When the (110) surface of Ta3W2Ru (P4/mmm) (6.8 Å film) is calculated with r2SCAN+SOC, the DOS near E_F (about ±0.2 eV) is 0.905 states/eV per atom.
When tetragonal BaAu2BiSb (P4/nmm, #129) is calculated with WC, the DOS near E_F (about ±0.2 eV) is 0.394 states/eV per atom.
When the monoclinic CaPdGe(010) surface (P21/c, #14) (11.4 Å thin film) is calculated with LDA, the DOS near E_F (about ±0.2 eV) is 0.497 states/eV per atom.
We ran PBEsol on the tetragonal Zr2NbPd(110) surface (P4/mmm, #123) (9.5 Å thin film) and found that its DOS near E_F (about ±0.2 eV) is 1.276 states/eV per atom.
We ran PBEsol on the tetragonal Ba4InO(001) surface (I41/a, #88) (9.0 Å thin film) and found that its DOS near E_F (about ±0.2 eV) is 1.225 states/eV per atom.
When a (001)-oriented film of Ag4Cu (around 9 Å thick, {111} surface in the parent cubic setting, substitutional Au on the outermost Ag sites) is calculated with PBEsol, the DOS near E_F (about ±0.2 eV) is 0.303 states/eV per atom.
When cubic MnRuCoGa (F-43m, #216) is calculated with PBEsol, the DOS near E_F (about ±0.2 eV) is 0.913 states/eV per atom, the average electron speed at the Fermi level is 1.384 10⁵ m/s, the DOS spin polarization near E_F is 90.48 %, the Hill-averaged shear modulus G_H is 71.40 GPa, the polycrystalline Young's modulus (Hill) is 194.2 GPa and the single-crystal elastic constant C11 is 261.4 GPa.
When tetragonal HfTi2Al4 (I4/mmm, #139) is calculated with r2SCAN, the DOS near E_F (about ±0.2 eV) is 0.666 states/eV per atom.